{"compound": "ordered In0.6Ga0.4P0.8Sb0.2", "space_group": "Cm, No. 8", "system": "(0 1 0)-oriented surface, film thickness 6.2 Å", "method": "TM", "electron affinity χ [eV]": 4.6}
{"compound": "CaCu2Al", "space_group": "R3m, No. 160", "system": "(11-20)-oriented surface, film thickness 10.4 Å", "method": "HSE12s", "remark": "doubtful: it includes the strain energy of another functional's geometry", "E_surf [J/m2]": 1.0}
{"compound": "Ba2Mg3Al", "space_group": "R-3m, No. 166", "system": "Sn_Al, site fraction 1/4", "method": "DFT-r2SCAN", "density of states within about 0.4 eV of the Fermi energy [states/eV per atom]": 0.739}
{"compound": "SrAuSbSe3", "space_group": "P21/m, No. 11", "system": "Y_Sr, site fraction 1/4", "method": "DFT-PBEsol", "density of states within about 0.4 eV of the Fermi energy [states/eV per atom]": 0.213}
{"compound": "ordered Sc0.125In0.75Ga0.125N", "space_group": "C2/m, No. 12", "system": "Ga_In⁰ (site 2 of 3), 32-site supercell, all Δμ = 0 relative to the elemental phases", "method": "r²SCAN+rVV10", "defect formation enthalpy ΔHf [eV]": 0.0}
{"compound": "MgGa2Al2", "space_group": "I4/mmm, No. 139", "system": "(1 0 0)-oriented surface, film thickness 10.3 Å", "method": "PBEsol+D3(BJ)", "remark": "doubtful: it includes the strain energy of another functional's geometry", "E_surf [J/m2]": 1.2}
{"compound": "TaPt8", "space_group": "I4/mmm, No. 139", "method": "r²SCAN+SOC", "remark": "doubtful: it includes the strain energy of another functional's geometry", "ΔHf [eV/atom]": -0.4}
{"compound": "RhPd5", "space_group": "Cmmm", "system": "(100) surface, 7.7 Å film", "method": "r²SCAN+D3(BJ)-ATM", "E_surf [J/m2]": 2.1}
{"compound": "ThRu4P12", "space_group": "Im-3, No. 204", "system": "P_Ru⁰, 34-site supercell, all Δμ = 0 relative to the elemental phases", "method": "DFT-HSE06", "remark": "doubtful: it includes the strain energy of another functional's geometry", "defect formation enthalpy ΔHf [eV]": 5.6}
{"compound": "BaCaLa2Rh", "space_group": "P4/mmm", "system": "neutral Ba vacancy, 30-atom cell, from the pure elements", "method": "WC", "remark": "doubtful: it includes the strain energy of another functional's geometry", "defect formation enthalpy ΔHf [eV]": 1.6}
{"compound": "FeRu2Ir8", "space_group": "Cm", "method": "DFT-r2SCAN", "remark": "not the ground state; doubtful: it includes the strain energy of another functional's geometry", "Fe3Ir8–Ru3Ir8 mixing energy (C2/m endmembers as reference) [meV/atom]": 8.933}
{"compound": "Ru2AgCuNi2", "space_group": "Pm, No. 6", "method": "DFT-HSE06", "remark": "doubtful: it includes the strain energy of another functional's geometry", "Ru2AgCu3–Ru2AgNi3 mixing energy (Amm2 endmembers as reference) [meV/atom]": -3.067}
{"compound": "FePt3", "space_group": "P4/mmm, No. 123", "system": "Cr_Pt (site 2 of 2), site fraction 1/24", "method": "DFT-PBEsol", "remark": "doubtful: the run may have ended in a false, metastable or unconverged electronic or spin state", "substitution energy E_sub [eV]": 0.2}
{"compound": "Ba2GeO4", "space_group": "I4/mmm, No. 139", "method": "HSEsol", "computed band-gap energy [eV]": 4.1}
{"compound": "AlB3As4", "space_group": "R3m", "system": "(11-20) surface, 7.0 Å film", "method": "DFT-HSE06", "computed minimum direct energy gap [eV]": 1.661}
{"compound": "CsHg2GaTe4", "space_group": "I222", "system": "(001) surface, 9.4 Å film", "method": "DFT-r2SCAN", "electron affinity χ [eV]": 3.6}
{"compound": "Li2HCl", "space_group": "R-3m, No. 166", "system": "(11-20)-oriented surface, film thickness 5.0 Å", "method": "DFT-r2SCAN", "electron affinity χ [eV]": 1.3}
{"compound": "Ca2Rh2Fe2AsP3", "space_group": "C2", "method": "DFT (LDA)", "computed band-gap energy [eV]": 0.0}
{"compound": "Ta4ReMo2Ir", "space_group": "Pmmm, No. 47", "method": "PET-OMAD-S (machine-learned potential)", "cell volume per atom [Å^3/atom]": 16}
{"compound": "AlBN2", "space_group": "R3m, No. 160", "system": "(11-20)-oriented surface, film thickness 7.1 Å", "method": "sX-LDA", "computed band-gap energy [eV]": 3.0}
{"compound": "YBiV2O8", "space_group": "I-4m2", "system": "(100) surface, 3.6 Å film", "method": "r²SCAN+rVV10", "E_surf [J/m2]": 0.7}
{"compound": "Y5RhPd4", "space_group": "P4/mmm", "system": "(110) surface, 7.3 Å film", "method": "DFT-r2SCAN", "nearest-neighbor distance averaged over all atoms [Å]": 2.909, "slab thickness between the outermost nuclei [Å]": 4.972, "shortest nearest-neighbor distance [Å]": 2.769}
{"compound": "ordered BeSiP1.5As0.5", "space_group": "C2, No. 5", "system": "Sb_As, site fraction 1/6", "method": "DFT-HSE06", "computed max. energy gap near EF [eV]": 1.625, "computed ε(lowest unoccupied) − ε(highest occupied) [eV]": 1.625}
{"compound": "Ca3Ag2F8", "space_group": "P2/m", "method": "SevenNet-0 (machine-learned potential)", "Voigt–Reuss–Hill shear modulus [GPa]": 10.13, "polycrystalline Young's modulus (Hill) [GPa]": 27.82, "Voigt-Reuss-Hill Poisson ratio ν_VRH": 0.373, "longitudinal sound velocity vl (polycrystalline) [km/s]": 3.903, "aggregate shear-wave velocity VS [km/s]": 1.755, "θD from elastic constants [K]": 221.1}